HSE predicts that Li on Zn's site next to Li on Zn's site in InGaZnO4 (P2/m) (with its cations ordered, in its lowest form at each charge) (remark: the supercell may bias an open shell's anisotropy; not checked against measurements) has a slope of the formation energy with tensile biaxial strain in the (001) plane (charge -1, Fermi level at the valence band top) of -22 meV/% and a slope of the formation energy with tensile strain under uniaxial stress along [100] (charge -1, Fermi level at the valence band top) of -10 meV/%.
transition-state theory with Eckart tunneling on ωB97M-V//ωB97X-D3(BJ) predicts that the ligand-exchange pathway from TiF4 + SiCl4 to TiClF3 + SiCl3F in the gas phase (remark: not checked against measurements) has a log10 of the rate constant in cm³ molecule⁻¹ s⁻¹ (100 °C, high-pressure limit) of -25.2, a log10 of the rate constant in cm³ molecule⁻¹ s⁻¹ (200 °C, high-pressure limit) of -22.9, a log10 of the rate constant in cm³ molecule⁻¹ s⁻¹ (300 °C, high-pressure limit) of -21.3 and a log10 of the rate constant in cm³ molecule⁻¹ s⁻¹ (400 °C, high-pressure limit) of -20.2.
r2SCAN+rVV10 predicts that the reaction H2(g) + Cl* → H* + HCl(g) (exchange with a surface group; the two bonds swap partners) at a surface Si atom on Cl-terminated Si0.75Ge0.25(001)-(2×1), pseudomorphically strained to Si (−1.0%) (2.36 nm² surface cell) (remark: one random arrangement of the alloy) has a length of the new H-Si bond in the product of 1.49 Å.
PBE0-D3(BJ)//ωB97X-D3(BJ) predicts that the gas-phase dissociative ionization e⁻ + Ir(EtCp)(C2H4) → Ir(C2H4)⁺ + EtCp + 2 e⁻ (remark: not checked against measurements) has a thermochemical threshold energy at 0 K of 11.45 eV.
r2SCAN+rVV10 gives a shorted capacitor of polar (Pca21) Hf0.5Zr0.5O2 (001) between Ti-ended TiN(111) electrodes (8 cation planes thick, ordered alloy, rock-salt TiN strained to fit the film, abrupt single-domain model, polarization counted from cubic fluorite, with 1 O added for each outermost cation at its top interface, polarized away from the top interface) (remark: not checked against measurements; the film became distorted at an interface; the reference film became distorted at an interface) a shift of the top interface's electron barrier from the stoichiometric interface's of 0.61 eV.
r2SCAN+rVV10 gives a top La atom (originally bonded to 6 O) on adsorbate-free hexagonal La2O3(0001) surface (1.20 nm² surface cell) a Bader charge of the La atom of 2.09 e and a length of the La atom's shortest bond to the surface of 2.35 Å.
HSE gives the nitrogen–vacancy complex (N(C)–V(C)) in 3C-carborundum (F-43m) (in the most stable geometry along its diffusion pathway) (remark: a rival form or path lies close; the pair may not be bound; not checked against measurements) a lowest principal value of the elastic dipole (positive if it expands the crystal) (charge +2, Fermi level at the valence band top) of -9.7 eV, a middle principal value of the elastic dipole (positive if it expands the crystal) (charge +2, Fermi level at the valence band top) of -9.5 eV and a highest principal value of the elastic dipole (positive if it expands the crystal) (charge +2, Fermi level at the valence band top) of 1.3 eV.
harmonic transition-state theory on optB88-vdW//rev-vdW-DF2 gives CCCC_ad → 2 C2_ad on Ru(10-15) (remark: the same calculation in rev-vdW-DF2 missed its lab check on barriers) a log10 of the forward rate constant in s⁻¹ (200 °C) of 8.2, a log10 of the forward rate constant in s⁻¹ (300 °C) of 9.2, a log10 of the forward rate constant in s⁻¹ (400 °C) of 9.8 and a log10 of the backward rate constant in s⁻¹ (300 °C, per site at unit coverages) of -1.8.
HSE06 ΔSCF on r2SCAN geometries gives the carbon–carbon complex (C(S)–C(S)) in 2H-tungsten(IV) sulfide (2H polytype, at the measured lattice, charge 0, atom: W with 2 C at 2.03 Å and 4 S at 2.40 Å, 2.0 Å from the defect) (remark: such values missed their lab check, which had only other elements) a core-level W 4f binding-energy shift (relative to the perfect crystal) of -0.42 eV.
PBEsol on r2SCAN geometries predicts that the recoil ejection of O from the surface of bare m-ZrO2(-111) surface (O sitting 0.45 Å below the top atom, 3-fold coordinated to substrate Zr, kicked straight out along the normal, lateral cell area 1.33 nm², 0 K) (remark: not checked against measurements) has a frozen-atom removal energy (to take neutral O far away with every atom frozen) of 9.72 eV.
RPBE predicts that the carbon–vacancy complex (C(N)–V(N)) in rocksalt titanium(III) nitride (in the most stable geometry along its diffusion pathway) (remark: a rival form or path lies close; not checked against measurements) has a lowest principal value of the elastic dipole (positive if it expands the crystal) of 1.3 eV, a middle principal value of the elastic dipole (positive if it expands the crystal) of 1.6 eV and a highest principal value of the elastic dipole (positive if it expands the crystal) of 1.6 eV.
CCSD(T)//ωB97X-D3(BJ) predicts that the dissociative attachment process e + BFBr → F + BBr⁻ in the gas phase (remark: not checked against measurements) has a thermochemical threshold energy at 0 K of 5.19 eV.
r2SCAN with half a core hole gives an O atom (of a hydroxyl; neighbours Zn at 2.10 Å (which has 4 O), In at 2.25 Å (6 O), In at 2.32 Å (6 O); H at 0.973 Å; 0.97 Å from the defect) at interstitial H (charge +1; as a hydroxyl; nearest metals Zn at 2.3 Å, Zn at 2.5 Å, In at 2.5 Å, In at 2.7 Å and In at 2.9 Å) in amorphous InGaZnO_x (In/Ga/Zn molar ratio 5/1/6) (remark: such values missed their lab check; a learned potential made the glass) a shift of the onset of the O K-edge absorption (relative to the same atom without the defect) of 2.29 eV and a shift of the centroid of the O K-edge absorption (relative to the same atom without the defect) of 1.33 eV.
r2SCAN + T-matrix and Boltzmann transport gives phosphorus substituting for aluminum in zincblende aluminium arsenide (BTE-RTA at 300 K, neutral defect density of 1e20 cm^-3) (remark: this method missed its lab check) a phonon frequency (below which 50% of the heat is carried) of 2.7 THz and a phonon mean free path (below which 50% of the heat is carried) of 86 nm.
ωB97M-V//ωB97X-D3(BJ) gives gaseous GeCl(OH) (name: chloro(hydroxo)germanium) a Ge 4p share of the extra electron's orbital in the relaxed anion of 85 %, a O 2p share of the extra electron's orbital in the relaxed anion of 8 %, a Cl 3p share of the extra electron's orbital in the relaxed anion of 4 % and a root-mean-square radius of the extra electron's orbital in the relaxed anion of 2.0 Å.
HISS gives beryllium substituting for gallium in wurtzite gallium mononitride (total magnetic moment 1 μB for q = 0 and 0 μB for q = -1) (remark: this level is far from its measurements; from an extrapolated curve; such values missed their lab check) a relaxation energy (charge 0, from the geometry of charge -1) of 1.23 eV and a Huang Rhys factor (charge 0, from the geometry of charge -1) of 31.
r²SCAN predicts that a Zn atom (neighbours O at 1.98, 1.98, 2.02 and 2.36 Å; nearest metal Zn at 2.81 Å; 1.38 Å from the defect) at an O vacancy (charge +1; the missing O was bonded to 1 Ga and 2 Zn; nearest metals Zn at 1.4 Å, Ga at 1.8 Å, Zn at 3.0 Å, Zn at 3.3 Å and Ga at 3.4 Å) in amorphous oxide of Ga and Zn in the atomic ratio 1:2 (remark: not checked against measurements; a learned potential made the glass; the isotropic part lacks core polarization; this form is never the stable one in HSE06) has an isotropic ⁶⁷Zn hyperfine coupling of 62.2 MHz, a principal ⁶⁷Zn hyperfine value (smallest in size) of 53.4 MHz, a principal ⁶⁷Zn hyperfine value (middle in size) of 61.2 MHz and a principal ⁶⁷Zn hyperfine value (largest in size) of 72.0 MHz.
ωB97M-V//r2SCAN+rVV10 predicts that the reaction O-H* + SiMe3(OEt) → O-SiMe3* + EtOH (first ligand exchange) on hydroxylated m-HfO2(-111) with 2.3 terminal and 2.3 bridging OH groups per nm² (1.31 nm² surface cell) (remark: not checked against measurements) has an adsorption energy before reaction (negative if bound) of -1.38 eV and a reaction energy (from the separated reactants to the separated products, at the best site found) of -0.63 eV.
r2SCAN+rVV10 predicts that Gd-doped wurtzite AlN with Gd on 8.33% of cation sites ((0001) film, biaxial strain ε = -3%, one quasi-random cation arrangement in an Al44Gd4N48 cell) (remark: not checked against measurements) has a longitudinal sound speed along c at open circuit of 10.08 km/s.
CCSD(T)//ωB97X-D3(BJ) predicts that the gas-phase dissociation BMe2(NMe2) → BMe2 + NMe2 (remark: not checked against measurements) has a bond dissociation energy at 0 K of 5.33 eV.
PBEsol ΔSCF on r2SCAN+rVV10 geometries gives an F atom (bonded to Si of the surface; one of 3 alike) of reacted SF6 (split into F3S (on Si) and 3 × F (on Si)) on pristine p(2×2)-reconstructed Si(100) with buckled dimers (surface coverage 0.85 nm⁻²) (remark: its lab check passed, but had no case like this; other products may be lower) a core-level F 1s binding energy (from the vacuum level of the adsorbate-free surface, calibrated to one measured line) of 690.42 eV.
r2SCAN+rVV10 predicts that the reaction Si-Si + HF → Si-F + H-Si of one molecule with one Si-Si bond in silicon-rich amorphous SiN:H containing 13 at.% hydrogen (modeled as Si52N56H16) (attack at Si bearing 2 N and 2 Si, leaving Si bearing 1 N and 3 Si at 109°, 112° and 126° to the reacting bond, one 2.6 Å bond chosen for low transition-state energy) (remark: the glass is a bond-switching model) has a zero-point correction to the energy of the molecule beside the bond before it reacts (relative to the free gas and the empty glass) of 0.06 eV, a zero-point correction to the transition-state energy (relative to the free gas and the empty glass) of -0.06 eV and a zero-point correction to the reaction energy (from the free gas and the empty glass) of 0.05 eV.
LDA predicts that a periodic (111) heterostructure of alternating SrTiO3 and CaZrO3 perovskite layers (2 and 2 cation planes in turn, stress-free, space group R3, pseudocubic axes a ≤ b ≤ c, single domain at 0 K and fixed strain) (remark: the same calculation in r2SCAN+rVV10 missed its lab check; the cell is polar, so this may be a frozen ferroelectric's response; omits the quantum motion that keeps real SrTiO3 non-polar) has a permittivity between fields of ±1 MV/cm (normal to the layers) of 34.4, a polarization induced by 1 MV/cm (normal to the layers, in the stiffer sense) of 2.83 μC/cm², an energy density stored at 1 MV/cm (normal to the layers, in the stiffer sense) of 1.41 J/cm³, a polarization induced by 1 MV/cm (normal to the layers, in the softer sense) of 3.08 μC/cm² and an energy density stored at 1 MV/cm (normal to the layers, in the softer sense) of 1.57 J/cm³.
r2SCAN+rVV10 predicts that antipolar orthorhombic (Pbca) HfO2 with La on 6.25% of the cation sites and compensating vacancies on 1.56% of the O sites, with the dopants filling adjacent cation planes in turn, normal to the polar phase's c axis (Hf30La2O63 periodic cell, no epitaxial constraint, relaxed lattice) (remark: not checked against measurements) has a shortest edge of the pseudocubic cell of 5.026 Å, a middle edge of the pseudocubic cell of 5.084 Å and a longest edge of the pseudocubic cell of 5.242 Å.